Computed values

Crystal & Symmetry & Case & Functional & Remark & Substitution energy [eV] \\
\hline
V₅Au & Cmmm, no. 65 & silver incorporated on the gold sublattice, 1 in 4 & TM & doubtful: it includes the strain energy of another functional's geometry & 1.1 \\
Pt₂Co₂SiGe & P4mm, no. 99 & gallium incorporated on the silicon sublattice, 1 in 4 & rev-vdW-DF2 & doubtful: it includes the strain energy of another functional's geometry & 1.1 \\
TaNbMoRh & F-43m & Ir substituting for Rh, 1 in 8 & GGA-PBEsol & - & -0.3 \\
In5AlP6 & C2 & Te substituting for P (site 3 of 3), 1 in 18 & GGA-PBEsol & doubtful: it relaxed to a cell whose proportions differ from the given one's by over 8% & 1.0 \\
Pb4CdTe5 & C2/m & Sn substituting for Pb (site 2 of 2), 1 in 12 & GGA-PBEsol & - & 0.2 \\
Mg₄Ir₂GeSi & P6̄m2, no. 187 & antimony incorporated on the germanium sublattice, 1 in 4 & MS-B86bl & doubtful: it includes the strain energy of another functional's geometry & 0.5 \\
Mg₄Zn₃ & R3̄, no. 148 & copper incorporated on the magnesium sublattice (next to 8 Mg and 6 Zn), 1 in 16 & GGA-PBEsol & - & -0.3 \\
Pt₃In₂ & P6₃/mmc, no. 194 & bismuth incorporated on the indium sublattice (site 3 of 3), 1 in 16 & PET-OMat-S (machine-learned potential) & - & 1.1 \\
Ca₂MgPt₄Al₃ & P4̄m2, no. 115 & zinc incorporated on the magnesium sublattice, 1 in 4 & AM05 & doubtful: it includes the strain energy of another functional's geometry & 0.1 \\
Sn₂OF₅ & C2/m, no. 12 & selenium incorporated on the oxygen sublattice, 1 in 4 & HSE06 hybrid DFT & - & 3.4 \\
ScAuSnS₂Se & Cmcm, no. 63 & chlorine incorporated on the selenium sublattice, 1 in 6 & r2SCAN+D3(BJ)-ATM & doubtful & -0.6 \\
Sr₇Ca₃ & P1̄, no. 2 & yttrium incorporated on the strontium sublattice (site 2 of 4), 1 in 21 & SevenNet-l3i5 (machine-learned potential) & - & 0.6 \\